Calculated properties

[r2SCAN+rVV10] Cl-covered AlN(10-10) at a coverage of 2.2 Cl atoms/nm², starting from the clean surface, 0.93 nm² supercell: mean Bader charge (added Cl bonded to 1 Al and 1 N) = -0.14 e, mean Cl-Al bond length (added Cl bonded to 1 Al and 1 N) = 2.666 Å, mean Cl-N bond length (added Cl bonded to 1 Al and 1 N) = 1.785 Å